Computed values

r²SCAN+rVV10 gives the ligand transfer F* + SiCl2(CH3)2 → Cl* + SiFCl(CH3)2, which hands Cl to a top Si atom (originally bonded to 3 O and 1 F) on a-SiO$_2$ surface, F surface density 4.1 nm⁻² (lateral cell area of 1.45 nm²) (remark: this method missed its lab check on barriers; one patch of a glass that a learned potential made) an activation energy from the adsorbed state of 1.89 eV, a ΔE$_{TS}$ (relative to the separated reactants) of 1.34 eV, a reverse reaction barrier with the products still adsorbed of 1.52 eV and an effective barrier including desorption, defined as the largest rise from any state to a later state of 1.89 eV.
HSE06-D3(BJ)//r²SCAN+rVV10 gives the etch step CH3F(g) → CH3 (on 1 O) + F (on 1 Sn) (CH3F breaking its C-F bond) on pristine (110) facet of rutile-phase SnO$_2$ (periodic slab with a lateral area of 1.29 nm²) (remark: not checked against measurements; sensitive to the slab's thickness) an activation energy from the adsorbed state of 1.69 eV, a ΔE$_{TS}$ vs. isolated reactants of 0.87 eV and an E$_a$,rev of 3.09 eV.
r²SCAN-D4//PBE0-D3(BJ) predicts that the gas-phase reaction TiCp(OMe)3 → TiCpH(OMe)2 + HCHO (remark: not checked against measurements; the saddle lies below the separated products) has a single-step enthalpy barrier at 298 K of 215.9 kJ mol⁻¹.
r2SCAN meta-GGA predicts that a Ga atom (bonded to 4 O at 1.80 to 1.94 Å) in amorphous phase of InGaZnO$_4$ (270 K/ps quench) (pristine structure from quench run 3) (remark: such values missed their lab check; a learned potential made the glass) has a ⁷¹Ga C_Q of 20.5 MHz and an electric-field-gradient (EFG) asymmetry η of 0.68.
r²SCAN+rVV10 predicts that the reaction Si-N + NH3 → Si-NH2 + H-N of one molecule with one Si-N bond in amorphous Si2N2O (at one 1.79 Å bond picked for a low transition state, with the attacked Si bonded to 4 N, and the leaving N to 3 Si at angles of 93° and 156° to the bond, at the transition state) (remark: a learned potential made the glass) has an imaginary vibrational frequency with the remaining glass atoms frozen of 378 cm⁻¹, a Si–N distance for the scissile bond (attacked to departing atom) of 2.68 Å, a distance between the attacked Si and the N of the molecule of 1.82 Å, a r(N_mol···H_transferred) of 1.16 Å and a leaving N–transferred H separation of 1.41 Å.
LAK + Landauer transport gives the fcc Ir(111) / 6 atomic planes of rock-salt TiN(001) / fcc Ir(111) junction (listed from the bottom up, matched at 16:11:16 surface cells, strained by up to 2.4%, each crystal's close-packed rows turned from the last one's by 4° then 4°, the two leads twinned) (remark: the same calculation in r2SCAN missed its lab check on sharp joins of pure metals; an idealized interface) a specific resistance of 7.25 fΩ m², a mean probability of electron backscattering at the interface of 93.1 % and an area-normalised Landauer conductance, G/A of 0.1285 ×10¹⁵ S/m².
rev-vdW-DF2 gives a substitutional sulfur impurity on a host site 0.7 Å below the stepped (211) face of rhodium (relaxed S position: off-site) (remark: this method missed its lab check on pure metals; metastable, as a structure with a displaced host atom lies over 1 eV lower) a substitution energy ΔE$_{sub}$ (S reservoir: H$_2$S gas minus H$_2$, Rh reservoir: solid Rh) of -0.92 eV.
ωB97X-D3(BJ) predicts that gaseous AcOH (name: acetic acid) has a zero-point energy of 1.696 eV, a harmonic frequency of the softest vibrational mode of 81 cm⁻¹ and a highest ν$_{harm}$ of 3796 cm⁻¹.
r²SCAN+rVV10//rev-vdW-DF2 gives the reaction RhCl(CO)* → RhCl* + CO* on Al/Rh-terminated RhAl(110) (remark: this method puts whole depositions too far uphill) a ΔE$_{rxn}$ (species adsorbed separately) of 0.54 eV.
r²SCAN+rVV10 predicts that (100)-(2×1) Si$_{0.5}$Ge$_{0.5}$ with a single H on each dimer atom, after trading 3.3 H per nm² for Br (lateral cell area of 1.23 nm²) (remark: one random arrangement of the alloy) has an initial mean Bader charge of surface Si later bonded to 1 added Br of 0.86 e, a ⟨q$_{Bader}$⟩ after modification, surface Si coordinated by 1 added Br of 0.75 e, an average intact back-bond distance to Ge and Si prior to modification, for surface Si subsequently coordinated by 1 added Br of 2.398 Å and an average length of intact back bonds to Ge and Si after modification, for surface Si bonded to 1 added Br of 2.399 Å.
r²SCAN-D4//ωB97X-D3(BJ) gives the gas-phase dissociative ionization e⁻ + Zr(vinyl)(OMe)3 → Zr(OMe)3⁺ + C2H3 + 2 e⁻ (remark: not checked against measurements) a thermochemical threshold E$_{th}$(0 K) of 9.04 eV.
RPBE on rescaled rev-vdW-DF2 geometries predicts that N in place of one Si atom in the top plane of the Si-terminated NbSi2(10-12) surface (N relaxes off the site) (remark: the same calculation in rev-vdW-DF2 missed its lab check on pure metals) has a substitution energy of N for Si (N referenced to gas-phase NH$_3$ minus 3/2 H$_2$, Si to solid Si) of 1.33 eV and a seg. energy (ref. like site at depth 4.1 Å, negative favors this site) of -2.13 eV.
r²SCAN + T-matrix and Boltzmann transport predicts that C at the O position in MgO (Fm$\bar{3}$m, #225) (q = -2, defect density 1×10²⁰ cm⁻³, RTA at 300 K, without phonon-carrier scattering) (remark: this method missed its lab check on dopants that give free carriers; the defect's scattering is probably a little low) has a frequency at which the cumulative κ$_L$ reaches 50% of its total of 5.9 THz and a Λ$_{ph}$ at 50% cumulative κ$_{ph}$ of 42 nm.
B3LYP-D4/C-PCM with no outer waters gives aqueous [MoF(OH)5]²⁻ (octahedral, triplet) a largest harmonic vibrational wave number ν̃ of 3794 cm⁻¹.
scalar-relativistic MP2 predicts that an isolated P⁰–Ir⁰ atom pair (lowest electronic state obtained, classical binary collision, repulsive part of the potential only, energy in the centre-of-mass frame) (remark: not checked against measurements) has a cross section for momentum transfer at an energy of 100 eV of 3.91 Å², a cross section for momentum transfer at an energy of 300 eV of 2.51 Å² and a cross section for momentum transfer at an energy of 1000 eV of 1.34 Å².
transition-state theory on HSE06-D3(BJ)//r²SCAN+rVV10 with a ωB97M-V cluster correction gives the reaction SiH4(g) → SiH3* + H* (dissociative adsorption) at two bonded surface atoms (bare Ge and bare Ge) on otherwise H-terminated Ge(110) (1.36 nm² slab cell) (remark: r2SCAN+rVV10 missed its lab check on barriers) a log10(rate/s⁻¹) per free site from the gas at 1 Torr, 300 °C of -2.5, a log10(rate/s⁻¹) per free site from the gas at 1 Torr, 400 °C of -1.7, a log10(rate/s⁻¹) per free site from the gas at 1 Torr, 500 °C of -1.1, a log10(k/s⁻¹) from the adsorbed state at 300 °C of 3.5, a log10(k/s⁻¹) from the adsorbed state at 400 °C of 4.7 and a log10(k/s⁻¹) from the adsorbed state at 500 °C of 5.6.